First-principles data

## Mg2BaN2 (space group P-3m1, No. 164), at a pressure of 9 GPa
HSE06 hybrid DFT results
calculated band gap: 1.85 eV

## L12 Rh3V, under uniaxial strain of -0.75% in the [111] direction
HSE06 hybrid DFT results
calculated band gap: 0.00 eV

## AlMg2Y3 (space group P4/mmm, No. 123)
HSE06 hybrid DFT results
calculated band gap: 0.00 eV

## TlPF6 (space group R-3, No. 148), constrained to the TlAsF6 lattice
r2SCAN+SOC results
calculated band gap: 6.30 eV

## Mg3Y3IrSi2 (space group P-62m)
HSE12s results
calculated band gap: 0.00 eV

## MoTaNbC3 (space group P-3m1)
r2SCAN+rVV10 results
calculated band gap: 0.00 eV

## Sb4AlP4As (space group I-4m2, No. 119)
HSE06 hybrid DFT results
calculated band gap: 0.00 eV

## Ti2NAs (space group P63/mmc), on the lattice of Ti2NP
MS2 results
calculated band gap: 0.00 eV

## Ti3Si4 (space group I4/mmm, No. 139), constrained to the W3Si4 lattice
r2SCAN meta-GGA results
calculated band gap: 0.00 eV

## Na2K2SSe (space group P4mm, No. 99)
DFT (PBEsol) results
calculated band gap: 2.19 eV

## BaK2S2 (space group I4/mmm, No. 139)
WC results
calculated band gap: 1.92 eV

## BaSiSe3 (space group C2/m, No. 12)
HSEsol results
calculated band gap: 2.97 eV